When Sc3Mo8N16 [R-3m] is calculated with r²SCAN, the surface energy γ of the lowest-energy face in its most stable termination is 1.55 J/m² and the work function ϕ of the energetically favoured termination of the easiest-to-form crystal face is 1.56 eV.

When Ba2Ti4O7N [I4/mmm] is calculated with r²SCAN, the surface energy γ of the lowest-energy face in its most stable termination is 0.47 J/m² and the work function ϕ of the energetically favoured termination of the easiest-to-form crystal face is 1.02 eV.

When CsSc8Si2Te8 [P2/m] is calculated with r²SCAN+rVV10, the surface energy γ of the lowest-energy face in its most stable termination is 0.24 J/m² and the work function ϕ of the energetically favoured termination of the easiest-to-form crystal face is 1.17 eV.

We ran r²SCAN on RbCu4P2 [R-3m] and found that its surface energy γ of the lowest-energy face in its most stable termination is 0.51 J/m² and its work function ϕ of the energetically favoured termination of the easiest-to-form crystal face is 1.47 eV.

We ran r²SCAN on RaLa9Ge2S8 [P4/nmm] and found that its surface energy γ of the lowest-energy face in its most stable termination is 0.38 J/m² and its work function ϕ of the energetically favoured termination of the easiest-to-form crystal face is 2.31 eV.

We ran r²SCAN on Cs4Ta7Se14 [Pm] and found that its surface energy γ of the lowest-energy face in its most stable termination is 0.19 J/m².

When BaLa6ThAs7S [P4/mmm] is calculated with r²SCAN+rVV10, the surface energy γ of the lowest-energy face in its most stable termination is 0.41 J/m² and the work function ϕ of the energetically favoured termination of the easiest-to-form crystal face is 1.85 eV.

When SrPdBN [P4/nmm] is calculated with r²SCAN, the surface energy γ of the lowest-energy face in its most stable termination is 0.64 J/m².

We ran r²SCAN+rVV10 on BaLaPdPt [Pmmn] and found that its surface energy γ of the lowest-energy face in its most stable termination is 0.38 J/m² and its work function ϕ of the energetically favoured termination of the easiest-to-form crystal face is 1.96 eV.

We ran r²SCAN on BaSc8Zr31 [P-6m2] and found that its surface energy γ of the lowest-energy face in its most stable termination is 0.70 J/m² and its work function ϕ of the energetically favoured termination of the easiest-to-form crystal face is 1.89 eV.

When AcW2Si2C [P4/mmm] is calculated with r²SCAN, the surface energy γ of the lowest-energy face in its most stable termination is 0.63 J/m².

We ran r²SCAN on W2Co3Si [P63/mmc] (element: Si) and found that its surface energy γ of the lowest-energy face in its most stable termination is 2.54 J/m².

We ran r²SCAN on CsTh6Al9Si7As2 [P-6m2] and found that its surface energy γ of the lowest-energy face in its most stable termination is 0.30 J/m².

We ran r²SCAN on La10Al2N5 [P4/mmm] and found that its surface energy γ of the lowest-energy face in its most stable termination is 0.57 J/m² and its work function ϕ of the energetically favoured termination of the easiest-to-form crystal face is 2.36 eV.

We ran GGA-PBEsol on Y3O2 [P63/mmc] and found that its surface energy γ of the lowest-energy face in its most stable termination is 0.63 J/m² and its work function ϕ of the energetically favoured termination of the easiest-to-form crystal face is 2.38 eV.

When BaYPd2 [Pmmn] is calculated with r²SCAN, the surface energy γ of the lowest-energy face in its most stable termination is 0.22 J/m² and the work function ϕ of the energetically favoured termination of the easiest-to-form crystal face is 1.87 eV.

We ran r²SCAN on Y2HfN3 [C2/m] and found that its surface energy γ of the lowest-energy face in its most stable termination is 1.31 J/m² and its work function ϕ of the energetically favoured termination of the easiest-to-form crystal face is 1.58 eV.

When Rb5Ag42 [Cmmm] is calculated with r²SCAN+rVV10, the surface energy γ of the lowest-energy face in its most stable termination is 0.11 J/m² and the work function ϕ of the energetically favoured termination of the easiest-to-form crystal face is 2.26 eV.

We ran r²SCAN on Ba4Hf3Nb4O15 [P4/mmm] and found that its surface energy γ of the lowest-energy face in its most stable termination is 1.06 J/m².

When PdSi9 [P-3m1] is calculated with r²SCAN, the surface energy γ of the lowest-energy face in its most stable termination is 1.13 J/m², the work function ϕ of the energetically favoured termination of the easiest-to-form crystal face is 4.10 eV and the top-view Pd coverage of the most stable facet is 73 %.

We ran r²SCAN on Pt4Cu [I4/m] and found that its surface energy γ of the lowest-energy face in its most stable termination is 1.57 J/m² and its work function ϕ of the energetically favoured termination of the easiest-to-form crystal face is 5.75 eV.

When Al8VMo3N16H8 [P63/mmc] is calculated with r²SCAN, the surface energy γ of the lowest-energy face in its most stable termination is 0.06 J/m².

When Hf2Si [I4/mcm] is calculated with r²SCAN, the surface energy γ of the lowest-energy face in its most stable termination is 2.20 J/m², the work function ϕ of the energetically favoured termination of the easiest-to-form crystal face is 4.56 eV and the top-view Si coverage of the most stable facet is 52 %.

We ran GGA-PBEsol on CrNbN [P4/nmm] and found that its surface energy γ of the lowest-energy face in its most stable termination is 1.19 J/m² and its work function ϕ of the energetically favoured termination of the easiest-to-form crystal face is 2.75 eV.

We ran r²SCAN on BaCuN [C2/c] and found that its surface energy γ of the lowest-energy face in its most stable termination is 0.48 J/m² and its work function ϕ of the energetically favoured termination of the easiest-to-form crystal face is 2.52 eV.

We ran r²SCAN on Cs2Ba4Sc20Hf2Ge6N17 [Immm] and found that its surface energy γ of the lowest-energy face in its most stable termination is 0.05 J/m² and its work function ϕ of the energetically favoured termination of the easiest-to-form crystal face is 1.16 eV.

We ran r²SCAN on LaHfN2 [R-3m] and found that its surface energy γ of the lowest-energy face in its most stable termination is 1.11 J/m².

We ran r²SCAN+rVV10 on RbLa7Sb4Te4 [R-3m] and found that its surface energy γ of the lowest-energy face in its most stable termination is 0.48 J/m².

When Sr11YTi8O28 [Cm] is calculated with r²SCAN+rVV10, the surface energy γ of the lowest-energy face in its most stable termination is 0.87 J/m².

We ran r²SCAN on Pd6Si [Cmcm] and found that its surface energy γ of the lowest-energy face in its most stable termination is 1.46 J/m², its work function ϕ of the energetically favoured termination of the easiest-to-form crystal face is 4.74 eV and its top-view Pd coverage of the most stable facet is 94 %.

We ran r²SCAN on Ba3Zr3O8 [P4/mmm] and found that its surface energy γ of the lowest-energy face in its most stable termination is 0.40 J/m².

When Sc8C5H3 [P-4m2] is calculated with GGA-PBEsol, the surface energy γ of the lowest-energy face in its most stable termination is 1.12 J/m² and the work function ϕ of the energetically favoured termination of the easiest-to-form crystal face is 2.91 eV.